Crystal & Case & Theory & Remark & Change in E_ads with respect to the pristine surface (positive = less strongly bound) [eV] \\
\hline
Si₂H₆ on TaSi₂(101̄2) with Si termination and an Cl precoverage of 9.2 per nm² & 1.53 nm² cell & optB88-vdW//rev-vdW-DF2 & the same calculation in rev-vdW-DF2 missed its lab check on clean surfaces; the surface itself rearranges; the layer rearranges into a lower form than its reference; it may split as it lands; an adsorbate has partly split; may include a further rebuilding of the surface; the layer is metastable; it binds differently on the clean surface & 0.78 \\
adsorbed HCO on Rh(211) (cyclopentadienyl precoverage 1.7 nm⁻²) & 1.78 nm² cell & rev-vdW-DF2 & this method missed its lab check on clean surfaces; the search may have missed a lower arrangement of the layer; the clean surface's cell may differ in width & -0.01 \\
atomic Cl adsorbed on Si-terminated tetragonal MoSi2(112) precovered with 3.6 (Cp) per nm² & 1.65 nm² cell & RPBE//rev-vdW-DF2 & the same calculation in rev-vdW-DF2 missed its lab check on clean surfaces; the search may have missed a lower arrangement of the layer; the clean surface's cell may differ in width & 0.68 \\
C₂H₅ adsorbed on the Mo(110) surface with 2.3 preadsorbed acetylacetonate ligands per nm² & 1.75 nm² cell, acac: acetylacetonate & rev-vdW-DF2 & this method missed its lab check on clean surfaces; the layer has a lower arrangement that the search missed; the clean surface's cell may differ in width & 0.27 \\
Al(C2H5)3 adsorbed on Al-terminated RuAl(100) precovered with 1.9 dmbd per nm² & 1.61 nm² cell, dmbd: 2,3-dimethylbutadiene & r2SCAN+rVV10//rev-vdW-DF2 & the same calculation in rev-vdW-DF2 missed its lab check on clean surfaces; the clean surface's cell may differ in width & 0.70 \\
AlH(CH₃)₂* on Al/Co-terminated CoAl(110) precovered with 14.3 Al*/nm² & 0.91 nm² cell & optB88-vdW//rev-vdW-DF2 & the same calculation in rev-vdW-DF2 missed its lab check on clean surfaces; it may split as it lands; an adsorbed state may be short-lived & 0.72 \\
Ru(dmpd)2 adsorbed on Ru(10-15) precovered with 11.8 H per nm² & 1.69 nm² cell, dmpd: 2,4-dimethylpentadienyl & rev-vdW-DF2 & this method missed its lab check on clean surfaces; an adsorbed state may be short-lived; it binds differently on the clean surface & 2.35 \\
N₂H₄ adsorbed on the Ir(211) surface with 1.6 preadsorbed EtCp ligands per nm² & 1.82 nm² cell & RPBE//rev-vdW-DF2 & the same calculation in rev-vdW-DF2 missed its lab check on clean surfaces; the clean surface's cell may differ in width & 0.50 \\